{"formula": "Si3CO8", "sg": "P1", "xc": "r2SCAN", "ΔH_f [eV atom⁻¹]": -2.41}
{"formula": "CdV2O6", "sg": "Amm2", "xc": "r2SCAN+D3(BJ)-ATM", "ΔH_f [eV atom⁻¹]": -2.18}
{"formula": "Ti3GeO8", "sg": "Pmmm", "xc": "r2SCAN", "direction-averaged optical dielectric constant": 6.205, "mean long-wavelength refractive index": 2.491}
{"formula": "NbNi", "sg": "P2_1/m", "xc": "PBEsol", "V/N [Å³/atom]": 13.8}
{"formula": "TiB3", "sg": "C2/m", "xc": "r2SCAN+rVV10", "density of states within about 0.2 eV of the Fermi energy [states/eV per atom]": 0.191}
{"formula": "CaO2", "sg": "C2/c", "case": "(001)-plane biaxial strain: -4.5%, cell clamped out of plane", "xc": "G0W0+BSE", "binding energy E_bind of the lowest momentum-direct exciton [eV]": 1.699, "E_X (lowest bright state) [eV]": 4.636, "real part of the complex refractive index at 589 nm with excitonic effects": 1.857, "experimental value": "unstrained CaO2 (tetragonal, I4/mmm): refractive index = 1.895 (at 589 nm)"}
{"formula": "Ir3Se8", "sg": "R-3", "xc": "r2SCAN", "crystal density [g/cm^3]": 9.195, "average nearest-neighbour interatomic distance [Å]": 2.473, "unit-cell edge length a [Å]": 8.529, "lattice constant c [Å]": 10.39, "mean first-shell distance at the Se site [Å]": 2.501}
{"formula": "BaAgN2", "sg": "P4/mmm", "case": "on the lattice of BaAgO2", "xc": "r2SCAN", "density of states within about 0.2 eV of the Fermi energy [states/eV per atom]": 1.172, "mean magnitude of the group velocity on the Fermi surface [10⁵ m/s]": 3.035, "polarization-averaged intraband plasma energy [eV]": 4.561, "ab-plane unscreened plasma frequency [eV]": 4.957, "c-axis Drude plasma frequency [eV]": 3.639, "ρ_0λ averaged over transport directions [10⁻¹⁶ Ω m²]": 8.631}
{"formula": "ordered In0.5Al0.5Sb", "sg": "P3m1", "case": "(0001)-plane biaxial strain: -2.25%", "xc": "PBEsol", "remark": "without LO-TO splitting", "highest-frequency Γ mode without LO–TO splitting [cm-1]": 312}
{"formula": "Pd7In", "sg": "Fm-3m", "xc": "r2SCAN", "V/N [Å³/atom]": 15.4}
{"formula": "Cd2Zn4S2TeSe3", "sg": "C2", "case": "on the lattice of Mg2Zn4S2TeSe3", "xc": "PBEsol", "remark": "doubtful", "direction-averaged optical dielectric constant": 7.456, "mean long-wavelength refractive index": 2.731}
{"formula": "CdHg2Zn3Se6", "sg": "P3m1", "xc": "Stillinger-Weber (force field)", "elastic constant C44 [GPa]": 20.53, "Voigt-Reuss-Hill Poisson ratio ν_VRH": 0.314, "isotropic aggregate V_P [km/s]": 3.796, "speed of sound (shear waves, polycrystal) [km/s]": 1.978, "elastic Debye temperature θ_D [K]": 224.7}